First-principles data

crystal, space group, theory, result
Y3Ta2N6, I4/mmm, r²SCAN, mean Bader charge (Y) 2.03 e; mean Bader charge (Ta) 2.35 e; mean Bader charge (N) -1.80 e
rhombohedral NpRbF6, "R-3, No. 148", r²SCAN, magnetisation 0.17 T
orthorhombic AgSrGe, "Imm2, No. 44", r²SCAN, colour CIELAB (L*) 77; colour CIELAB (a*) -2; colour CIELAB (b*) -5; colour CIELAB (C*) 5
monoclinic UTlCs2Cl8, "P2/m, No. 10", r²SCAN+U, effective density of valence states at 300 K 3.2e+20 per cm³; distance to the next valence band of its spin 0.14 eV; distance to the valence top of the other spin 0.01 eV
orthorhombic PdWV2, "Cmmm, No. 65", r²SCAN, colour CIELAB (L*) 82; colour CIELAB (a*) -1; colour CIELAB (b*) 2; colour CIELAB (C*) 2
tetragonal Hg2TcZr3, "P4/mmm, No. 123", r²SCAN, plasma frequency 3.24 eV; rms Fermi velocity 3.44 ×10⁵ m/s; resistivity times mean free path 17.4 ×10⁻¹⁶ Ω m²; lowest plasma frequency 3.09 eV; highest plasma frequency 3.31 eV; resistivity times mean free path along best axis 17.1 ×10⁻¹⁶ Ω m²
HfV2Ni4As4, Pm, r²SCAN, resistivity times mean free path along worst axis 201 ×10⁻¹⁶ Ω m²
monoclinic Rb2HAsO4·2H2O, "P2_1/c, No. 14", r²SCAN, elastic constant (C11) 33.5 GPa; elastic constant (C12) 18.9 GPa; elastic constant (C13) 23.3 GPa; elastic constant (C22) 47.2 GPa; elastic constant (C23) 27.1 GPa; elastic constant (C33) 37.8 GPa